With LDA, we obtain for MoVP2Cl2 (space group P-6m2, hexagonal) a density of states within about 0.2 eV of the Fermi level of 0.814 states/eV per atom.